First-principles data

Q: What does HSE06 ΔSCF on r2SCAN+rVV10 geometries give for a C atom (in a molecule with no bond to the surface; bonded to 3 H and C) of intact adsorbed Si(nPr)(OMe)3 on α-cristobalite SiO2 (101) with a trimethylsiloxy grafting density of 2.4 nm⁻² and a surface OH density of 2.4 nm⁻² (coverage 0.61 per nm²) (remark: its lab check passed, but had no case like this; one of several forms of this termination)?
A: The BE(C 1s) relative to E_vac of the surface prior to adsorption (single-line experimental calibration) is 290.12 eV.

Q: What does r2SCAN ΔSCF on r2SCAN+rVV10 geometries give for a C atom (in C7H12HfNO; bonded to 3 H and N; one of 2 alike) of the adsorbed product of the step O-Hf(C5H5)(NMe2)2* + H2O → O-Hf(C5H5)(NMe2)(OH)* + HNMe2 (earlier: HfCp(NMe2)3 binds at O-H and loses NMe2 as HNMe2) on a-HfO2 (6.7 OH/nm²) (coverage 0.84 per nm²) (remark: its lab check passed, but had no case like this; one small patch, and a learned potential made the glass; the product may have lower forms)?
A: The BE(C 1s) relative to E_vac of the surface prior to adsorption (single-line experimental calibration) is 290.06 eV.